First-principles data

crystal & space group & case & theory & remark & result \\
\hline
BaCaGe(100) surface & Pnma & 17.0 Å film & r2SCAN+SOC & doubtful: the gap is so narrow that the bands may be crossed or inverted & calculated E_g (direct) 0.094 eV \\
CsRbPtC2 & P3m1 & (11-20) surface, 5.5 Å film & DFT-PBEsol & - & calculated E_g (direct) 1.071 eV \\
HfSn2SiO8 & Immm & (001) surface, 10.0 Å film & DFT-PBEsol & - & calculated E_g (direct) 1.349 eV \\
YScCS(112̄0) surface & P6₃mc & 3.5 Å film & hybrid DFT (HSE06) & - & calculated E_g (direct) 2.034 eV \\
GaAl₂As₃(010) surface & Pmn2₁ & 12.1 Å film & DFT (r2SCAN) & - & calculated E_g (direct) 1.833 eV \\
Cd₂HgSSe₂(100) surface & I4̄m2 & 6.4 Å film & DFT-PBEsol & - & calculated E_g (direct) 1.109 eV \\
SbGaTe₃ & P2₁/m & - & DFT (LDA) & doubtful: the gap is so narrow that the bands may be crossed or inverted & calculated E_g (direct) 0.426 eV \\
P₂S₃ & Pmn2₁ & isolated sheet, 2 layers & DFT (r2SCAN) & - & calculated E_g (direct) 2.823 eV \\
ZnAl4As4Se & R3m & (11-20) surface, 8.0 Å film & sX-LDA & - & calculated E_g (direct) 1.808 eV \\
LaBiO₂Te & I4mm & - & hybrid DFT (HSE06) & - & calculated E_g (direct) 1.820 eV; reciprocal of the direction-averaged inverse hole effective mass 0.530 m0 \\
Cu₂GeO₃(010) surface & Cc & 15.9 Å film & HISS & doubtful: the cells may differ in a second way, such as a distortion that only some of them made, so their differences needn't come from the stated change & calculated E_g (direct) 2.332 eV \\
PdPbF₆(112̄0) surface & R3̄m & 3.7 Å film & DFT (r2SCAN) & - & calculated E_g (direct) 1.978 eV \\